Calculated properties

cubic Li2S(111) on a trigonal CaZn2P2(0001) substrate | r2SCAN+rVV10 | work of separation 1.04 J/m² | shortest distance across 2.45 Å | interface dipole -2.42 eV
Y2IrTaO7 (Imma) | r2SCAN meta-GGA | electronic permittivity by r2SCAN 5.63
α-CaF2(110) with an orthorhombic perovskite NaMgF3(001) overlayer | r2SCAN+rVV10 with HSE06 band edges | valence offset (film less substrate) -1.24 eV | conduction offset (film less substrate) -1.13 eV
cubic BeSe(110) on a quartz-type AlAsO4(10-12) substrate, coincidence cell 2 | r2SCAN+rVV10 | shortest distance across 1.50 Å
Al0.5625Ga0.4375As0.4375Sb0.5625/In0.125Al0.625Ga0.25As0.5Sb0.5 on InP(001) | HSE06 + spin-orbit coupling | electron barrier from the first layer into the second -0.0209 eV | hole barrier from the first layer into the second 0.0959 eV | calculated first layer's gap 1.45 eV | calculated second layer's gap 1.52 eV
InxGa1−xN (x = 0.125)/InxGa1−xN (x = 0.375), (0001) orientation, at the in-plane lattice constant of In0.125Ga0.875N | HSE06 + spin-orbit coupling (remark: this method failed a lab check: barrier for holes) | hole barrier from the first layer into the second -0.241 eV
orthorhombic TiGe2(010)/cubic SrO(100) contact | r2SCAN+rVV10 with HSE06 band edges (remark: this method failed a lab check: a barrier's change between two metals on one substrate) | electron barrier 2.57 eV | hole barrier 2.21 eV
Ni(001) on Sr-ended SrHfO3(101) (orthorhombic perovskite structure) | r2SCAN+rVV10 (remark: this method failed a lab check: a work of adhesion's change between two substrates) | work of separation 1.45 J/m² | work of adhesion (at most twice the metal's surface energy) 1.45 J/m² | contact angle 120 degrees
orthorhombic RuSb2(010) with a tetragonal SnO2(101) overlayer, coincidence cell 3 | r2SCAN+rVV10 with HSE06 band edges | valence offset (film less substrate) -2.63 eV | conduction offset (film less substrate) -0.301 eV
R-3c Al2O3(0001) on F-43m CdTe(111)B, fit 2 | r2SCAN+rVV10 with HSE06 band edges | valence offset (film less substrate) -0.895 eV | conduction offset (film less substrate) 6.01 eV
Im-3m V(100) on Pm-3m BaZrO3(100) | r2SCAN+rVV10 with HSE06 band edges (remark: this method failed a lab check: a barrier's change between two metals on one substrate) | electron barrier 1.08 eV | hole barrier 3.60 eV
Pm-3m ThRh3(100) on Fm-3m Cu(100) | r2SCAN+rVV10 | work of separation 4.01 J/m² | shortest distance across 2.51 Å | contact potential 0.172 eV